formula & space group & case & functional & remark & result \\
\hline
amorphous In-Ga-Zn-O (In:Ga:Zn = 2:1:1) & - & Ga atom (bonded to 4 O at 1.82 to 1.91 Å) (the lower in coupling of 2 such), defect-free, quenched sample 1 & r2SCAN with semicore states & such values missed their lab check; a learned potential made the glass & quadrupole coupling C_Q of ⁷¹Ga 21.5 MHz \\
In-Zn-O in the amorphous phase (In:Zn at. ratio 1:3) & - & defect-free & LAK on r2SCAN geometries & such values missed their lab check; a learned potential made the glass & mean size of the quadrupole coupling C_Q of ¹⁷O (mean over 4 quenched samples) 2.28 MHz; mean size of the quadrupole coupling C_Q of ¹⁷O (lowest of 4 quenched samples) 2.21 MHz; mean size of the quadrupole coupling C_Q of ¹⁷O (highest of 4 quenched samples) 2.44 MHz; scatter (1σ) of the mean size of the quadrupole coupling C_Q of ¹⁷O (over 4 quenched samples) 0.11 MHz; mean size of the quadrupole coupling C_Q of ⁶⁷Zn (mean over 4 quenched samples) 21.0 MHz; mean size of the quadrupole coupling C_Q of ⁶⁷Zn (lowest of 4 quenched samples) 20.1 MHz \\
gas-phase dissociative ionization e⁻ + GaH3(NHMe2) → GaH2(NHMe2) + H⁺ + 2 e⁻ & - & - & B2GP-PLYP-D3(BJ)//ωB97X-D3(BJ) & not checked against measurements & thermochemical threshold energy at 0 K 17.08 eV \\
gaseous FeCp(SiH3)(CO)2 & - & name: dicarbonyl(cyclopentadienyl)(silyl)iron & ωB97M-V without VV10//ωB97X-D3(BJ) & - & dipole moment 3.65 D \\
(111) surface of TiN with a full oxygen overlayer where the next nitrogen layer would lie and hydrogen on every third oxygen atom & - & C atom (bonded to 3 F and C; one of 2 alike) of intact adsorbed hexafluoroacetylacetone (enol), coverage 1.08 per nm² & RPBE ΔSCF on r2SCAN+rVV10 geometries & its lab check passed, but had no case like this; an idealized termination; a bond of the surface opens & core-level C 1s binding energy (from the Fermi level, calibrated to one measured line) 291.60 eV \\
wurtzite GaN & P63mc & Tc on Ga's site, net spin 1 μB at charge +1 and 0 μB at charge 0 & HISS & such values missed their lab check & vertical emission energy if radiative (electron capture at charge +1) 0.91 eV; vertical photoionization energy (electron release from charge 0) 2.04 eV; vertical emission energy if radiative (hole capture at charge 0) 2.02 eV; vertical photoionization energy (hole release from charge +1) 3.15 eV \\
AlN(0001) with 3/4 ML NH$_2$ and 1/4 ML NH$_3$ on the top-layer Al atoms & - & reaction N-H* + MoOF4 → N-MoF4(OH)*, 1.00 nm² cell, gas at 10 Pa & transition-state theory on ωB97M-V//r2SCAN+rVV10 & r2SCAN+rVV10 missed its lab check on sticking probabilities; a lower path may exist; includes a surface proton's move; other bonds change too; the polar slab has an unscreened field; the product can fall back, so it assumes a further step that takes 1 s; with estimated vibrations & log10 of the net rate per site in s⁻¹, ignoring competing reactions (150 °C) -0.9; log10 of the net rate per site in s⁻¹, ignoring competing reactions (250 °C) -2.8; log10 of the net rate per site in s⁻¹, ignoring competing reactions (350 °C) -4.4; log10 of the net rate per site in s⁻¹, ignoring competing reactions (450 °C) -5.6 \\
CCCHCHC(C)CC* dissociation into CHCHCC* and CCCC* on Ru(10$\bar{1}$5) & - & - & optB88-vdW//rev-vdW-DF2 & the same calculation in rev-vdW-DF2 missed its lab check & activation barrier from the adsorbed reactant 1.45 eV \\
Sc-substituted AlN (layered hexagonal, no buckling allowed, 33.3 cation% Sc in total, packed plane by plane into adjoining basal planes) & - & stress-free, Al32Sc16N48 cell & LDA & not checked against measurements & energy relative to the wurtzite phase 25.0 meV per formula unit \\
methylated amorphous SiO2 (a model of SiOCH), with 2.8 Si-CH3 and 1.4 OH per nm² & - & reaction O-H* + TaCl5 → O-TaCl4* + HCl at a full inhibitor layer of (dimethylamino)trimethylsilane (bound by SiMe3(NMe2) + H* → SiC3H9* + C2H7N; 0.7 per nm²), 1.45 nm² cell, gas at 10 Pa & transition-state theory on HSE06-D3(BJ)//r2SCAN+rVV10 & not checked against measurements; one patch of a glass that a learned potential made; the slab may have a lower form; with estimated vibrations & log10 of the rate constant of the reaction from the adsorbed state in s⁻¹ (400 °C) -3.2 \\
atomic H adsorbed on Rh(111) precovered with 11.9 O per nm² & - & 1.01 nm² cell & rev-vdW-DF2 & - & net Bader charge on the adsorbate -0.08 e; work function change on adsorption -0.09 eV; highest harmonic wavenumber of the adsorbate 1211 cm-1 \\
dissociation of adsorbed MoF$_6$ into adsorbed MoF$_5$ and F on H-covered, Si-terminated tetragonal MoSi$_2$(112) (7.3 H nm⁻²) & - & 1.24 nm² cell & optB88-vdW//rev-vdW-DF2 & the same calculation in rev-vdW-DF2 missed its lab check on clean surfaces' barriers; the surface itself rearranges; the layer rearranges into a higher form than its reference, and a lower one may exist; the saddle is mainly another motion than the bond's breaking; the clean surface's value is doubtful & energy of the transition state less that on the clean surface, both relative to the gas 0.50 eV \\
N_O in amorphous In-Ga-Zn-O (In:Ga:Zn = 1:2:1) & - & at an O site originally bonded to Ga at 1.88 Å, Ga at 1.93 Å, Ga at 1.98 Å & DD-PBE0 & a learned potential made the glass; not checked against measurements, and a related check on crystals missed; one site in one model; includes a lasting rearrangement of the glass & reaction energy of filling the O vacancy (negative if favourable) (from ½N2, charge 0 when empty and -1 when filled, Fermi level at the conduction band minimum) -0.99 eV; reaction energy of filling the O vacancy (negative if favourable) (from ½N2, charge +2 when empty and -1 when filled, Fermi level at the conduction band minimum) -1.34 eV \\
amorphous HfO$_2$ film surface with an areal OH density of 6.7/nm² & - & HfCl4 adsorbed on a full inhibitor layer of bis(dimethylamino)dimethylsilane (bound by SiMe2(NMe2)2 + H* → SiC4H12N* + C2H7N; 1.7 per nm²), less one molecule per cell,, 1.19 nm² cell & r2SCAN+rVV10 & not checked against measurements; one patch of a glass that a learned potential made & molecular adsorption energy (negative if bound) -2.15 eV \\
Ta(CH$_3$O)$_3$(NH)*-to-Ta(CH$_3$OH)(CH$_3$O)$_2$N* step on an ε-TaN(10$\bar{1}$1) slab terminated by N atoms & - & - & harmonic transition-state theory on optB88-vdW//rev-vdW-DF2 & the same calculation in rev-vdW-DF2 missed its lab check on barriers & log10 of the forward rate constant in s⁻¹ (200 °C) 1.1; log10 of the forward rate constant in s⁻¹ (300 °C) 3.3; log10 of the forward rate constant in s⁻¹ (400 °C) 4.9; log10 of the backward rate constant in s⁻¹ (300 °C) 9.6 \\
antiparallel bilayer of HfS2 on ZrS2 with its upper layer shifted 5/12 of the cell's long diagonal from AbC CbA stacking & - & sites lettered from the bottom, anions in capitals, strained to a common lattice, AbC AcB is at 1/3 & r2SCAN+rVV10 & not checked against measurements & energy relative to AbC AcB stacking 6.99 meV per unit cell; interlayer spacing between the facing atomic planes 3.122 Å; electrostatic potential step (vacuum above minus below) 40.6 mV \\
the reaction BH3* + Cl* → BH2* + HCl* on Ni(111) & - & - & r2SCAN+rVV10//rev-vdW-DF2 & not checked against measurements & reaction energy (each species adsorbed separately) 2.05 eV \\
one molybdenum atom on an unsupported 1H-phase TaS$_2$ monolayer with one sulfur vacancy on the upper side & - & - & RPBE on rev-vdW-DF2 geometries & not checked against measurements & barrier to pass through the sheet from its deepest site 2.29 eV \\
OH-containing amorphous SiO$_2$ (OH/Si molar ratio 1/6, cell composition Si$_{36}$O$_{75}$H$_6$) & - & reaction Si-O + H2O → Si-OH + H-O of one molecule with one Si-O bond, at one 1.61 Å bond picked as typical, with the attacked Si bonded to 4 O, and the leaving O to 2 Si at an angle of 171° to the bond, at the transition state & r2SCAN+rVV10 & the glass is a bond-switching model & Bader charge of the attacked Si 3.26 e; Bader charge of the leaving O -1.51 e; Bader charge of the molecule's O -1.39 e; Bader charge of the transferred H 0.66 e \\
B-Ta$_2$O$_5$ & C2/c & interstitial molybdenum atom ($\mathrm{Mo_{i}}$) & HSE06 & a lower state may be missing; this method missed its lab check on levels & zero phonon line (electron capture at charge +5) 2.51 eV; relaxation energy (electron capture at charge +5) 1.06 eV; mean phonon energy (electron capture at charge +5) 78 meV; lower bound on the Huang Rhys factor (electron capture at charge +5) 13.6; classical barrier to nonradiative capture (electron capture at charge +5) 0.50 eV; emission peak if radiative (electron capture at charge +5) 1.45 eV \\
B4 ZnO & - & vacancy-sodium pair ($\mathrm{V_{O}}$–$\mathrm{Na_{Zn}}$), charge +1, atom: Na with 3 O at 2.15 to 2.18 Å, part of the defect & r2SCAN ΔSCF & such values missed their lab check, which had only other elements & core-level Na 1s binding-energy shift (relative to Na on Zn's site at charge -1) 1.86 eV; initial-state part of the Na 1s shift (relative to Na on Zn's site at charge -1) 1.78 eV; final-state (screening) part of the Na 1s shift (relative to Na on Zn's site at charge -1) 0.08 eV \\
gaseous Ga(iPr-fmd)3 & - & iPr-fmd: N,N'-diisopropylformamidinato & PBE0-D3(BJ) & - & dipole moment 0.13 D; HOMO energy -5.56 eV; calculated HOMO-LUMO gap 5.34 eV; zero-point energy 1708.3 kJ/mol; standard entropy at 298 K 887 J/(mol K); harmonic wavenumber of the strongest infrared band 1664 cm-1 \\
Al vacancy in the (110) surface of fcc Al & - & in a larger cell of 160 sites, ideal cut & PBEsol & not checked against measurements; this ideal face wouldn't be stable in equilibrium & formation energy (against the bulk) 0.24 eV \\
a-InGaZnO$_4$ at a low density of 5.53 g/cm³ & - & O atom (of a hydroxyl; neighbours Zn at 1.99 Å (which has 4 O), Ga at 2.07 Å (5 O), In at 2.22 Å (3 O); H at 0.970 Å; 0.97 Å from the defect) at interstitial H (charge -1; as a hydroxyl; nearest metals Zn at 2.5 Å, Ga at 2.6 Å, In at 2.7 Å, Zn at 2.8 Å and Ga at 3.0 Å) & r2SCAN ΔSCF & a learned potential made the glass; the structure isn't a minimum in HSE06; metals trap two of the electrons, and in HSE06 such forms are almost never as stable as charge +1; includes a lasting rearrangement of the glass; without the cell's charged background, about 0.2 eV higher per unit of positive charge & core-level O 1s binding-energy shift (relative to its element's mean in the defect-free film) 2.20 eV \\